Computed values

r2SCAN+D4 run on LaCuO3 in P2_1/c, monoclinic, (100) surface, 12.8 Å thick finished: electron affinity = 3.08 eV
HSE06 run on Ca2AuBi in Fm-3m, (110) surface, 10.6 Å film finished: electron affinity = 2.95 eV
PBEsol run on LaTaN2O in P2_1/m, monoclinic, (010) surface, 7.8 Å thick finished: electron affinity = 1.91 eV
PBEsol+D3(BJ) run on SrO2 in Immm, (001) surface, 9.7 Å film finished: electron affinity = 1.41 eV
optB88-vdW run on lanthanum orthoantimonate (LaSbO4) in I4_1/a, tetragonal, (001) surface, 5.8 Å thick finished: electron affinity = 3.89 eV
r2SCAN run on KTlCl2 in R3m, rhombohedral, (11-20) surface, 6.5 Å thick finished: electron affinity = 1.72 eV
r2SCAN run on CsNaPH in P3m1, (11-20) surface, 15.2 Å film finished: electron affinity = 1.73 eV
rVV10 run on Sb4STe5 in C2/m, monoclinic, nanosheet, 1-layer finished: electron affinity = 4.55 eV
PBEsol run on BiSbSTe2, nanosheet finished: electron affinity = 4.40 eV
r2SCAN run on K2Pt in Fm-3m, (111) surface, 8.6 Å film finished: electron affinity = 1.34 eV
HSE06 run on CaAuBiSe3 in P21/m, (010) surface, 4.0 Å film finished: electron affinity = 3.78 eV
PBEsol run on Sn3S4Se2, nanosheet (remark: doubtful) finished: electron affinity = 5.11 eV